SevenNet-0 (machine-learned potential) gives Heusler TiRu2Al a compression modulus of 201 GPa.
GGA-PBEsol predicts that VMo8 (I4/mmm) has a compression modulus of 272 GPa.
SevenNet-l3i5 (machine-learned potential) gives CoNi3GeSi3 (R3) a compression modulus of 166 GPa.
GGA-PBEsol predicts that SrNiO3 (P63mc) has a compression modulus of 83 GPa.